When the gas-phase dissociation AlH(NEt2) → AlH + NEt2 is calculated with B2GP-PLYP-D3(BJ)//ωB97X-D3(BJ) (remark: not checked against measurements), the energy required to break the bond at T = 0 K is 2.50 eV. We ran transition-state theory on r2SCAN+rVV10 on the reaction [C5H4N]* + RuCp2 → C5H5* + [C5H4N]Ru(C5H5)* (RuCp2 = bis(cyclopentadienyl)ruthenium) at a full inhibitor layer of pyridine (bound by pyridine → C5H4N* + ½ H2; 4.7 per nm²) on bare Cu(111) (1.48 nm² cell, gas at 10 Pa) (remark: not checked against measurements; from a constrained structure, not a true saddle; the final products' energy is unknown; with estimated vibrations) and found that its log10 of the net turnover frequency in s⁻¹ at 150 °C, neglecting competing reactions is -70.8, its log10 of the net turnover frequency in s⁻¹ at 250 °C, neglecting competing reactions is -57.2 and its log10 of the net turnover frequency in s⁻¹ at 350 °C, neglecting competing reactions is -47.9.